First-principles data

Ir7Fe (Fm-3m), (111) surface / r2SCAN meta-GGA / surface energy: 2.44 J/m2
SnAlMo3Nb3 (Pmm2), (010) surface / r2SCAN+rVV10 / surface energy: 2.67 J/m2
BaSr3Zr4Se12 (Pm), (10-1) surface / r2SCAN meta-GGA / surface energy: 0.37 J/m2
AuMg11Ba (C2/m), (20-1) surface / r2SCAN meta-GGA / surface energy: 0.76 J/m2
Bi2GeS4 (R3m), (10-17) surface / r2SCAN+rVV10 / surface energy: 0.45 J/m2
TiPr2O5 (Pnma), (210) surface / r2SCAN meta-GGA / surface energy: 0.78 J/m2
wurtz-kesterite SnZnLi2S4, (010) surface / r2SCAN+rVV10 / surface energy: 0.46 J/m2
Fe5B2 (C2/c), (201) surface / r2SCAN meta-GGA / surface energy: 2.77 J/m2
AgHg2BSe4 (I-4), (102) surface / r2SCAN+rVV10 / surface energy: 0.31 J/m2
ordered Sb2Te1.5S1.5 (R3m), (11-20) surface / r2SCAN+D4 / surface energy: 0.41 J/m2
Sr2P2Se6 (P2_1/c), (100) surface / r2SCAN+rVV10 / surface energy: 0.35 J/m2
AuY5Te4 (I4/m), (310) surface / r2SCAN meta-GGA / surface energy: 0.60 J/m2
tetragonal WCaO4, (001) surface / r2SCAN meta-GGA / surface energy: 0.58 J/m2
Al2O3 (Pbcn), (201) surface / r2SCAN meta-GGA / surface energy: 1.70 J/m2; vs measured: Al2O3 (phase not stated): mean surface energy = 0.905 J/m² (polycrystal)
InCu4Mn (P6_3mc), (0001) surface / r2SCAN meta-GGA / surface energy: 1.53 J/m2
TbMoO4Cl (C2/m), (001) surface / r2SCAN meta-GGA / surface energy: 0.34 J/m2
BaMgCrF7 (P21/c), (10-1) surface / r2SCAN+U / surface energy: 0.63 J/m2
W3ZnK4O12 (P-1), (1-10) surface / r2SCAN meta-GGA / surface energy: 0.38 J/m2
CuCsO (I4/mmm), (110) surface / r2SCAN meta-GGA / surface energy: 0.21 J/m2
Mn3Cu3Te8 (R-3m), (01-12) surface / r2SCAN meta-GGA / surface energy: 0.29 J/m2
Al3Fe8 (R-3m), (10-14) surface / r2SCAN meta-GGA / surface energy: 2.20 J/m2
HfSiS (P4/nmm), (001) surface / r2SCAN meta-GGA / surface energy: 0.37 J/m2
Al2Cu3Pd4 (P-3m1), (11-21) surface / r2SCAN meta-GGA / surface energy: 1.78 J/m2
YSbSe3 (R3m), (11-20) surface / r2SCAN meta-GGA (remark: perhaps lowered by a distortion) / surface energy: 0.50 J/m2